At the GGA-PBEsol level, intermetallic PdAu3Ga6 (#156) (remark: doubtful) shows a mass density of 10.16 g/cm³.
According to PBEsol+DMFT, iron monoboride (FeB) (#63) (+1.5% uniaxial strain along [010], other dimensions held) has a largest long-lived d-shell local moment in the paramagnetic state of 0.831 μB, a largest unscreened (instantaneous) d-shell local moment of 1.857 μB and a mass enhancement factor of 2.386.
According to GGA-PBEsol, intermetallic CrAg5 (#12) has an atomic volume of 16.4 Å^3/atom.
According to SG4, barium indium gallium oxide (Ba2InGaO5) (#8) (+1% biaxial strain in the (001) plane, other dimensions held) has a hole effective mass (harmonic mean over directions) of 3.975 m₀, an elastic strain energy of 1.864 meV per atom and an average in-plane stress (σxx + σyy)/2 (tensile > 0) of 2.170 GPa.
According to GGA-PBEsol, ordered Ti0.5Zr0.5N (#12) has an atomic volume of 10.6 Å^3/atom.
At the DFT-LDA level, manganese silver tin sulfide (Mn2AgSnS4) (#82) shows a mean density of states in a window of roughly ±0.2 eV centred on EF of 0.590 states/eV per atom and a max. atomic spin moment ms of 4.135 μB.
At the DFT-LDA level, intermetallic Hg3Ag (#25) (on the lattice of Au3Ag) shows a mean density of states in a window of roughly ±0.2 eV centred on EF of 0.225 states/eV per atom.
According to r²SCAN, intermetallic Mn3Ir4 (#139) has a mean density of states in a window of roughly ±0.2 eV centred on EF of 0.825 states/eV per atom, a spin polarization P close to the Fermi level of 35.59 % and a max. atomic spin moment ms of 3.064 μB.
At the TM level, ordered Cs0.5Rb0.5AgBr3 (#123) (P4/mmm order with 67% unlike pairs) shows a mean density of states in a window of roughly ±0.4 eV centred on EF of 0.256 states/eV per atom.
According to r²SCAN, Ru4NiAl5 (C2/m) has an atomic volume of 13.0 Å^3/atom.
At the MACE-MPA-0 (machine-learned potential) level, rubidium osmium oxide (Rb3OsO4) (#139) shows a single-crystal elastic constant C44 of 10.79 GPa, a Poisson's ratio νH in the Hill approximation of 0.325, a polycrystalline P-wave velocity of 3.177 km s⁻¹, a polycrystalline transverse sound velocity of 1.618 km s⁻¹ and a θD from the mean sound velocity of 197.1 K.
According to GGA-PBE, intermetallic Ho3Cr3Ga (#63) has a ΔHf of 0.13 eV atom⁻¹.
According to GGA-PBEsol, Cr3BP (#63) has an atomic volume of 10.4 Å^3/atom.
At the HSE level, YbH4N2 (I41/amd) (remark: 4f levels left out) shows a calculated E_gap of 3.92 eV.
According to vdW-DF-C09, S (P41212) (at 4 GPa) (remark: doubtful) has a mean density of states in a window of roughly ±0.2 eV centred on EF of 0.458 states/eV per atom.
At the PBEsol+D3 level, beryllium lead tin arsenide (BePbSn2As4) (#82) shows a mean density of states in a window of roughly ±0.2 eV centred on EF of 0.494 states/eV per atom.
At the r²SCAN level, Cs2PbF2Br4 (#139) shows an atomic volume of 34.2 Å^3/atom.
At the MACE-MPA-0 (machine-learned potential) level, Sr4ZnCdGe4O2S12 (P-4) shows a bulk modulus B0 of 40 GPa.
At the MACE-MPA-0 (machine-learned potential) level, InGa2BSb4 (#115) shows a single-crystal elastic constant C44 of 30.25 GPa, a Poisson's ratio νH in the Hill approximation of 0.314, an empirically estimated Vickers hardness of 3.351 GPa, a polycrystalline P-wave velocity of 3.822 km s⁻¹, a polycrystalline transverse sound velocity of 1.992 km s⁻¹ and a θD from the mean sound velocity of 218.8 K.
According to RPA@r2SCAN, SrIn (Pm-3m) has an energy per atom referenced to the R-3m structure of -107.0 meV per atom.
At the GGA-PBEsol level, MnCd2Bi3S6 (C2/m) (on the lattice of MnCo2Bi3S6) shows a total magnetic moment per atom of 0.24 μB per atom.
At the PET-OMat-S (machine-learned potential) level, Hf2MoSi2 (C2/m) shows a Voigt–Reuss–Hill shear modulus of 79.50 GPa, a polycrystalline Young's modulus (Hill) of 204.9 GPa, a Poisson's ratio νH in the Hill approximation of 0.289, a polycrystalline P-wave velocity of 5.210 km s⁻¹, a polycrystalline transverse sound velocity of 2.838 km s⁻¹ and a θD from the mean sound velocity of 365.6 K.
At the HISS level, intermetallic MoAu8 (#139) shows a total magnetic moment per atom of 0.46 μB per atom.
At the r²SCAN level, W3MoCu2Co10 (P4/mmm) (at 7.5 GPa) (remark: doubtful: a reported test of magnetic order or of stability may not show what is said of it) shows a total magnetic moment per atom of 0.30 μB per atom.